Simulation summary

gas-phase dissociation ZrF4(NHMe2)⁺ (in loosely held pieces) → ZrF3(NHMe2)⁺ + F
functional: ωB97M-V//ωB97X-D3(BJ)
remark: not checked against measurements
ΔE_diss(0 K): 3.52 eV

α-cristobalite SiO2(101) with 4.9 single silanols per nm², band of the torsion of OH bonded to Si (2 modes per cell) at the reacting site after the step O-SiH2I* + H2O → O-SiH2(OH)* + HI (earlier: SiH2I2 binds at O-H and loses I as HI), 1.6 nm² cell
functional: rev-vdW-DF2
remark: not checked against measurements; the product may have lower forms; less sure, as it couples to atoms that were held
IR intensity per cell from the dynamic dipole normal to the surface: 44 km/mol

reaction Ru(cymene)* → Ru* + cymene* on Ru(10-15), cymene: p-cymene
functional: harmonic transition-state theory on rev-vdW-DF2
remark: this method missed its lab check on barriers; DFT didn't follow the whole path; an earlier saddle may be higher
lg(k_fwd/s⁻¹) at 200 °C: 0.2
lg(k_fwd/s⁻¹) at 300 °C: 2.6
lg(k_fwd/s⁻¹) at 400 °C: 4.3
lg(k_rev/s⁻¹) at 300 °C, site-normalised, unit coverages: 4.2

H-covered 4H-SiC(0001) with bilayer steps, reaction SiCl2(g) + H* → SiHCl2* (insertion in a surface bond) at a surface C atom at a step's edge, 2.62 nm² cell
functional: ωB97M-V//r²SCAN+rVV10
remark: not checked against measurements
adsorption energy before reaction (negative if bound): -0.47 eV
energy change on going from the separated reactants to the product: -1.25 eV

amorphous InGaZnO4 of low density (5.53 g/cm³), Ga atom (neighbours O at 1.80, 1.82 and 1.85 Å; nearest metal In at 2.99 Å; 2.03 Å from the defect) at an O vacancy (charge +1; the missing O was bonded to 3 In and 1 Ga; nearest metals In at 1.7 Å, Ga at 2.0 Å, In at 2.5 Å, In at 2.5 Å and Zn at 3.3 Å)
functional: HSE06 on r²SCAN geometries
remark: not checked against measurements; a learned potential made the glass; this method's Ga and In couplings were 30 to 70% too small in two measured radicals; the isotropic part lacks core polarization; this form is never the stable one in HSE06
isotropic component of the ⁶⁹Ga hyperfine coupling tensor: 650 MHz
smallest-magnitude ⁶⁹Ga A-tensor principal value: 604 MHz
gallium-69 principal hyperfine parameter A of intermediate magnitude: 607 MHz
largest-magnitude ⁶⁹Ga A-tensor principal component: 739 MHz

SiO2 film on a relaxed Si0.5Ge0.5(001) substrate, Si atom (bonded to 2 O at 1.62 to 1.64 Å and 2 Si at 2.33 to 2.37 Å; 0.2 Å into the amorphous SiO2 from the interface) in a stack
functional: PBEsol ΔSCF on HSE06 geometries
remark: atoms' shifts narrowly missed their lab check; one small model of the interface; the alloy is an ordered stand-in; the frozen core made Si's shifts 12% too large in test molecules; includes this model's interface dipole
Si 2p core-level shift with respect to the mean binding energy in the Si0.5Ge0.5 interior: 1.37 eV
initial-state contribution to the Si 2p core-level shift relative to the mean line inside the Si0.5Ge0.5: 0.52 eV
Si 2p binding-energy shift due to final-state effects (reference: average line inside the Si0.5Ge0.5): 0.85 eV

non-crystalline Si2N2O, one Kr atom, at one cell's bottleneck, in a ring of 6 Si, 2 N and 4 O atoms, centred 1.98 Å from the nearest atom of the undisturbed glass, closest contact Kr to N 2.44 Å, at the transition state
functional: r²SCAN+rVV10
remark: a learned potential made the glass
highest harmonic frequency of the guest (host atoms fixed): 280 cm^-1
guest harm. vib. freq. (2nd highest, glass fixed): 190 cm^-1

cubic BN (space group F-43m, no. 216), Fe-on-B substitution (FeB)
functional: DD-RSH-CAM
remark: this method missed its lab check on levels
zero-phonon line for hole capture in charge state -1: 4.01 eV
structural relaxation energy after a defect of charge -1 captures a hole: 0.44 eV
avg. phonon energy (h⁺ capture at q = -1): 145 meV
lower bound to the Huang-Rhys S factor for hole capture at a centre in charge state -1: 3.0
classical barrier ΔEb for non-radiative hole capture in the -1 charge state: 7.24 eV
Eem (radiative h⁺ capture, initial charge -1): 3.57 eV